At the GGA-PBEsol level, the (100) surface of AuTlS2 [P4/mbm] (7.4 Å film) shows a computed E_gap of 0.2 eV. At the GGA-PBEsol level, La substituting for Ba in Ba3Mg4Zn4 [I-42m] (1 in 9) shows an electronic DOS in a window of about ±0.4 eV centered on the Fermi energy of 0.809 states/eV per atom. According to HSE06+D3(BJ), Bi₂CN₁₇ [P1, triclinic] (close pair) (remark: doubtful: it includes the strain energy of another functional's geometry) has a pair interaction energy (negative = attractive) of -1.593 eV. At the GGA-PBEsol level, Ge₅Te₆ (110) [C2/m, monoclinic] (11.6 Å film) shows an E_surf of 0.3 J/m2. At the HSE level, Ca substituting for Y in Y₂ScIn₃Se₆ [C2/m, monoclinic] (1 in 6) shows a computed largest gap near EF of 0.951 eV and a computed energy gap between occupied and unoccupied states of 0.000 eV. According to MACE-MPA-0 (machine-learned potential), CaPdAlSi₂ (100) [I-4m2, tetragonal] (4.1 Å film) has an E_surf of 1.1 J/m2. At the GGA-PBEsol level, Co₇Ag [P1, triclinic] shows an electronic DOS in a window of about ±0.4 eV centered on the Fermi energy of 0.993 states/eV per atom, a degree of spin polarisation around EF of -60.35 % and a highest spin moment of any atom of 1.662 μ_B. At the HSE level, a sheet of ZnBr2 shows a computed largest gap near EF of 4.862 eV and a computed energy gap between occupied and unoccupied states of 4.862 eV. According to HSE, ZrMoO₄ (100) [Cmmm, orthorhombic] (13.4 Å film) (remark: doubtful) has a computed E_gap of 0.5 eV. According to vdW-DF-C09, TaAsTe (100) [Immm, orthorhombic] (7.1 Å film) has a vacuum work function of 4.9 eV. According to MGGAC, a neutral O-site vacancy (site 3 of 6) in ScZn₃GaO₆ [R3m, rhombohedral] (33-atom cell) has a computed largest gap near EF of 1.247 eV and a computed energy gap between occupied and unoccupied states of 1.247 eV. At the GGA-PBEsol level, CaPb4S5 [Immm] shows an E_f of -0.9 eV atom⁻¹.